1. clean Ge(100)-p(2×2) surface with buckled dimers, etch step COF2(g) → COF (on 1 Ge) + F (on 1 Ge) (COF2 breaking its C-F bond), A_cell = 1.28 nm²: r2SCAN+rVV10 (remark: not checked against measurements; the path starts from an adduct; the saddle covers only a later part of the step) activation barrier relative to the adsorbed reactants 0.26 eV, ΔE‡ measured from the separated reactants -0.31 eV, overall reaction barrier, taken as the greatest climb from any state to one after it 0.26 eV